Computed values

At the r2SCAN level, the (001) surface of Ag3Sn4 (C2/m) (11.1 Å film) shows a density of states within about 0.2 eV of the Fermi energy of 0.333 states/eV per atom.
According to r2SCAN, the (100) ordered Ni$_{2}$Ge$_{0.5}$Si$_{0.5}$ surface (Pmn2$_{1}$) (7.5 Å thick film) has a density of states within about 0.2 eV of the Fermi energy of 0.640 states/eV per atom.
According to r2SCAN, the neutral $\mathrm{V_{Al}}$ defect (next to 6 Al, 4 Co and 4 Ru) in Al$_{6}$NiCo$_{3}$Ru$_{2}$ (Pmmm) (calculated in a cell of 24 atoms) has an average nearest-neighbor outward relaxation at the defect site of -0.026 angstrom and a maximum atomic displacement in the host lattice of 0.065 angstrom.
According to PBEsol, Bi$_{3}$Hg$_{4}$Ba$_{4}$K$_{4}$Sb (P-43m) has a polycrystalline P-wave velocity of 2.584 km s⁻¹, a polycrystalline transverse sound velocity of 1.492 km s⁻¹ and an elastic Debye temperature θ$_{D}$ of 150.8 K.
At the HSE06 level, the (11-20) Zr$_{3}$YC$_{2}$S$_{2}$ surface (P3m1) (5.2 Å thick film) shows a density of states within about 0.2 eV of the Fermi energy of 0.437 states/eV per atom.
At the PBEsol level, the (001) In$_{2}$PdZr surface (Cmcm) (3.5 Å thick film) shows a workfunction of 4.13 eV.
According to MACE-MPA-0 (machine-learned potential), MgNi6As3P (P-6m2) has a heat of formation of -0.37 eV/atom.
According to PBEsol, the (001) surface of K2IrO4 (C2/m) (5.8 Å film) has a net spin moment of 0.14 Bohr magnetons per atom.
At the HSE06 level, the (001) Ru$_{3}$Cr surface (Pmmn) (13.8 Å thick film) (remark: doubtful: it includes the strain energy of another functional's geometry) shows an E$_{surf}$ of 2.71 J m⁻².
According to r2SCAN, the (010) Al$_{3}$GaInSb$_{5}$ surface (Cm) (4.4 Å thick film) has an E$_{surf}$ of 0.49 J m⁻².
According to r²SCAN+D3(BJ), a neutral C vacancy in Sc3PtC (Imma) (30-atom cell) has a density of states within about 0.4 eV of the Fermi energy of 0.813 states/eV per atom.
At the BEEF-vdW level, the neutral $\mathrm{V_{Ir}}$ defect in Ir$_{3}$Ca$_{2}$Si (R-3m) (calculated in a cell of 24 atoms) shows a density of states within about 0.4 eV of the Fermi energy of 0.573 states/eV per atom.
At the HISS level, a (001) film of Nb2Cu (about 9 Å thick, with Cr for the outermost Nb) (remark: doubtful) shows a workfunction of 4.27 eV.
At the rVV10 level, WSTe (Imm2) shows an electron effective mass of 0.52 mₑ.
According to HSE06, the (11-20) surface of MgMoN2 (P63/mmc) (7.2 Å film) has a conduction band minimum below the vacuum level of 3.12 eV.
According to r2SCAN, Sr2CdSb2 (Cmc21) has a computed minimum direct band gap of 1.063 eV.
At the r2SCAN level, the neutral $\mathrm{V_{Ca}}$ defect in Al$_{2}$CaAs$_{2}$ (R-3m) (calculated in a cell of 65 atoms) shows an average nearest-neighbor outward relaxation at the defect site of 0.021 angstrom and a maximum atomic displacement in the host lattice of 0.080 angstrom.
According to PBEsol+DMFT, the (101) surface of Ba3Ni2O6 (I4/mmm) (3.8 Å film) has a computed bandgap energy of 0.00 eV.
At the SOGGA level, Ga substituting for Nb in Nb3S4 (P63/m) (1 in 12) shows a density of states within about 0.4 eV of the Fermi energy of 0.377 states/eV per atom.
According to r²SCAN-L, the neutral $\mathrm{V_{Ti}}$ defect in Hf$_{2}$TiC$_{2}$N (P3m1) (calculated in a cell of 24 atoms) has a density of states within about 0.4 eV of the Fermi energy of 0.226 states/eV per atom.
According to r²SCAN+SOC, the neutral $\mathrm{In_{As}}$ defect (site 1 of 4) in ordered In$_{0.75}$Ga$_{0.25}$As (P3m1) (32-atom cell, chemical potentials of the pure elements) (remark: doubtful: it includes the strain energy of another functional's geometry) has a defect formation energy of 2.01 eV.
According to WC, the neutral $\mathrm{V_{Sn}}$ defect (site 2 of 3) in Sn$_{4}$InPd$_{3}$La$_{2}$ (P-4m2) (calculated in a cell of 30 atoms) has a density of states within about 0.4 eV of the Fermi energy of 0.469 states/eV per atom.
According to r2SCAN, the $\mathrm{Pt_{Cu}}$ defect (next to 2 Cu and 4 Zn) in Zn$_{5}$Cu$_{4}$Ba$_{2}$ (C2/m) (8.33% Pt doping) has a lattice constant a of 12.98 angstrom, a cell parameter along the b axis of 5.518 angstrom, a c-axis length of 7.926 angstrom, a ⟨d$_{NN}$⟩ (dopant site, 6-fold coordination) of 2.561 angstrom and an atomic volume change ΔΩ/Ω$_{0}$ of 1.141 %.
At the HSE06 level, the $\mathrm{Ir_{Co}}$ defect in CoLiC$_{4}$O$_{4}$ (P-43m) (1-in-4 replacement) shows a computed largest E$_{g}$ near the Fermi energy of 4.878 eV and a computed highest occupied to lowest unoccupied eigenvalue gap of 4.878 eV.
At the HSE06 level, Ni$_{5}$Pd$_{4}$Co$_{7}$ (Pmm2) (remark: doubtful: the cell isn't fully relaxed) shows a density of states within about 0.4 eV of the Fermi energy of 0.325 states/eV per atom, a spin polarization ratio near the Fermi energy of -31.16 % and a max. atomic spin moment m$_{s}$ of 2.412 Bohr magnetons.
At the GAM level, a nanosheet of PtHfSe$_{2}$Te$_{2}$ (remark: doubtful) shows an E$_{vac}$ − E$_{VBM}$ of 4.71 eV.
At the PBEsol+D3 level, PbK$_{2}$SeTe (P2$_{1}$/m) shows a computed minimum direct band gap of 1.250 eV.
According to r2SCAN, the (11-20) surface of Y4RuCu2Zn (R-3m) (9.7 Å film) has an E$_{surf}$ of 1.17 J m⁻².
At the LDA level, the (100) Ti$_{4}$N$_{3}$ surface (I4/mmm) (10.4 Å thick film) shows a workfunction of 3.38 eV.
According to HSE06, the (100) surface of RbMgAgTe2 (I-4m2) (13.4 Å film) has a conduction band minimum below the vacuum level of 2.57 eV.
According to PBEsol, a neutral Ti-on-V antisite in SrTiVO5 (C2/c) (32-atom cell) (remark: doubtful: differences from other cells or methods may come from unequal k-meshes, smearings or other settings) has a max. atomic spin moment m$_{s}$ of 0.504 Bohr magnetons.
At the r²SCAN+SOC level, the neutral $\mathrm{V_{Y}}$ defect (3-fold site) in Y$_{3}$N$_{2}$ (R-3m) (N-rich limit, 35-atom supercell) shows a defect formation energy of -0.05 eV.